formula & case & theory & remark & ¹¹⁵In NMR quadrupolar coupling parameter C_Q [MHz] \\
\hline
a-InGaZnO$_4$ at a low density of 5.24 g/cm³ & In atom (bonded to 5 O at 2.05 to 2.23 Å), defect-free, quenched sample 1 & LAK on r2SCAN geometries & such values missed their lab check, which had only other elements; a learned potential made the glass & 202 \\